First-principles data

compound	case	method	remark	min. harmonic freq. in the band [1/cm]	harmonic vibrational frequency of the band's highest mode [1/cm]	harmonic wavenumber for polarization perpendicular to the surface [1/cm]	harmonic frequency for in-plane polarization [1/cm]
hydroxylated (101) face of α-cristobalite SiO₂ with 4.9 OH nm⁻² present as single silanols	band of the Si-O stretch of OH bonded to Si (the lower in wavenumber of 2 such; 2 modes per cell) at the reacting site after the step O-H* + Mo(NMe2)4 → O-Mo(NMe2)3* + HNMe2, 1.6 nm² cell	r2SCAN+rVV10	such values missed their lab check in r2SCAN+rVV10; the product may have lower forms	907	912	912	907